First-principles data

cubic Si in Fd-3m, #227, Si knock-on, struck atom bonded to 4 Si, 14.3 eV transferred, single event, 144 atoms per cell, 0 K, initial momentum along [-0.6 1 -0.49], 18° off the direction to a bonded atom, Si lying 2.2 Å downrange at a lateral offset of 0.7 Å | r²SCAN (remark: not checked against measurements) | excess potential energy ΔE_pot over the pristine lattice at the trajectory's highest-energy snapshot: 11.73 eV
cubic SiC in F-43m, #216, C knock-on, 4-fold coordinated by Si, 184 atoms in the cell, 0 K, knock-on direction ≈3° from [-1-1-1] and 3° from an outward bond vector, Si atom 1.9 Å ahead and 0.1 Å off that line, one run with recoil energy 46.9 eV | r2SCAN molecular dynamics | excess potential energy over the defect-free crystal at t = 24.18 fs: 23.95 eV | excess potential energy over the defect-free crystal at t = 36.8 fs: 32.56 eV | excess potential energy over the defect-free crystal at t = 54.84 fs: 37.23 eV | excess potential energy over the defect-free crystal at t = 81.18 fs: 32.79 eV | excess potential energy over the defect-free crystal at t = 120.77 fs: 29.86 eV | excess potential energy over the defect-free crystal at t = 182.19 fs: 26.38 eV